DFT results

## GeSi2 (P3m1)
GFN1-xTB (tight binding) results
volume: 22.7 Å^3/atom

## SrWO3 (Pm-3m)
BEEF-vdW results
volume: 13.1 Å^3/atom

## ZrAu5Sb (P4/mmm)
DFT (PBEsol) results
volume: 19.9 Å^3/atom

## ScNi2P2 (P-3m1)
vdW-DF3-opt2 results
volume: 14.3 Å^3/atom